Simulation summary

When NbTaSr₃O₈ (space group R3m) is calculated with MS2, the volume is 15.7 Å³ per atom.
When Pb₄SSeTe₂ (space group Pm) is calculated with revPBE0, the theoretical widest gap near the Fermi level is 1.314 eV and the theoretical gap between filled and empty levels is 1.314 eV.
We ran r²SCAN+rVV10 on the (110) NiCoZr₂Sb₂ surface (space group I-42d) (t_film = 4.3 Å) and found that its density of states within about 0.2 eV of the Fermi level is 1.374 states/eV per atom.
When Sb substituting for Hg in Mg2CdHgSe4 (space group P1) (1 in 4) is calculated with HSE06 (remark: doubtful), the theoretical widest gap near the Fermi level is 0.984 eV.
When a neutral Sr-on-Zn antisite in SrPtZn (space group P4/nmm) (24-atom cell) is calculated with HSE06, the density of states within about 0.4 eV of the Fermi level is 0.306 states/eV per atom.
When In₅N₂As₂Sb (space group Cm) is calculated with PBEsol, the density of states within about 0.4 eV of the Fermi level is 0.150 states/eV per atom.
We ran HSEsol on the (311) gamma′-AlNi₃ surface (t_film = 5.3 Å) and found that its density of states within about 0.2 eV of the Fermi level is 0.280 states/eV per atom, its spin polarisation near the Fermi level is 9.77 % and its largest spin moment on one atom is 0.899 μB.
We ran r²SCAN on O-site B (next to 1 Ru) in BiRu₂Ba₃O₉ (space group P-3m1) (1 of 18 replaced) and found that its density of states within about 0.4 eV of the Fermi level is 0.582 states/eV per atom.
When InAg₂Zr (space group Fm-3m) is calculated with r²SCAN-L, the density of states within about 0.4 eV of the Fermi level is 0.406 states/eV per atom.
When the (110) inverse Heusler CoMn₂Ge surface (t_film = 8.0 Å) is calculated with MACE-MPA-0 (machine-learned potential), the surface energy is 1.68 J/m².
We ran vdW-DF-C09 on the (110) CoCrTi₂ surface (space group Fm-3m) (t_film = 6.3 Å) and found that its density of states within about 0.2 eV of the Fermi level is 1.070 states/eV per atom, its spin polarisation near the Fermi level is -30.03 % and its largest spin moment on one atom is 2.554 μB.
When Ti4P5 (space group I4/m) is calculated with r²SCAN, the energy of formation is -1.02 eV per atom.
When the (110) Pt₃Zr₂Si₄ surface (space group Cmce) (t_film = 10.1 Å) is calculated with PBEsol, the density of states within about 0.2 eV of the Fermi level is 0.338 states/eV per atom.
We ran HSE06 on a neutral missing Au atom in BiAuLa (space group P6₃/mmc) (36-atom supercell, elemental reference states) (remark: doubtful: it includes the strain energy of another functional's geometry) and found that its defect formation energy is 0.86 eV.
When Cu₂Pd₁₀ReTi₃ (space group Pmmm) is calculated with SevenNet-l3i5 (machine-learned potential), the bulk modulus is 172 GPa.
When the (11-20) HfPo surface (space group P6₃/mmc) (t_film = 7.4 Å) is calculated with r²SCAN, the mean distance to the nearest neighbour is 2.873 Å, the distance between the film's outermost nuclei is 6.297 Å and the shortest distance between two atoms is 2.790 Å.
When Zn₂Hg₃Te₅ (space group I-4m2) is calculated with HISS, the theoretical smallest direct gap is 0.961 eV and the hole mass (harmonic mean over directions) is 0.146 m_e.
When a neutral H interstitial in SnSrP₂O₈ (space group P-3) (supercell of 36 atoms) is calculated with r²SCANh, the theoretical widest gap near the Fermi level is 3.003 eV, the theoretical gap between filled and empty levels is 1.321 eV, the net spin moment of the cell is 1 μB and the largest spin moment on one atom is 0.447 μB. In the lab, undoped SnSrP2O8 (phase not stated) shows an optical gap of 3.76 eV (UV absorption edge, UV-Vis absorption).
We ran r²SCAN on a neutral missing K atom in KCsS (space group P4/nmm) (24-atom supercell, elemental reference states) and found that its defect formation energy is 2.77 eV.
We ran PBEsol on FeCu3Sb4Te4 (space group Pm) (remark: not the ground state) and found that its theoretical band gap is 0.00 eV.
When a neutral N vacancy (next to 1 Ge) in Y6ZnGeN8 (space group P-42m) (32-atom cell, from the pure elements) is calculated with HSE06 (remark: doubtful: it includes the strain energy of another functional's geometry), the defect formation energy is 2.46 eV.
We ran GFN1-xTB (tight binding) on TaNb2MoS8 (space group Pmm2) and found that its density of states within about 0.4 eV of the Fermi level is 0.697 states/eV per atom.
We ran r²SCAN+SOC on the (110) Pt₅MoV₄ surface (space group P4/mmm) (t_film = 7.6 Å) and found that its density of states within about 0.2 eV of the Fermi level is 1.087 states/eV per atom.
We ran r²SCAN on the (11-20) InCu₂IrSc₄ surface (space group R-3m) (t_film = 11.6 Å) and found that its work function is 3.67 eV.